MgHgZn3Te5 (space group R3m); PET-MAD-S 1.6 (machine-learned potential); shear modulus (Hill average): 18.94 GPa; Young's modulus (Hill average): 49.43 GPa; Poisson's ratio (Hill average): 0.305; longitudinal speed of sound in a polycrystal: 3.440 km/s; transverse speed of sound in a polycrystal: 1.823 km/s; elastic Debye temperature: 193.4 K
monoclinic Na2 O3 Ta1 (space group C2/m); rSCAN; electron effective mass: 2.15 m_e
orthorhombic Al1 Ga2 N3 (space group Cmc21), ε_[010] = +2.4%, uniaxial; PBEsol; lowest optical phonon at the zone centre (negative if imaginary): 151.1 cm⁻¹; mean electronic relative permittivity: 5.383; long-wavelength refractive index (mean over directions): 2.320
monoclinic Mo3 W1 (space group C2/m), -1.5% biaxial strain in (010), no Poisson relaxation; r²SCAN; density of states within about 0.2 eV of the Fermi level: 0.511 states/eV per atom; energy relative to the unstrained cell: 15.61 meV/atom; mean in-plane stress, positive in tension: -10.56 GPa